DFT results

[B3LYP] monoclinic AgMnInTe3 (Cm), ++− spin pattern: net magnetization = 0.28 μB per atom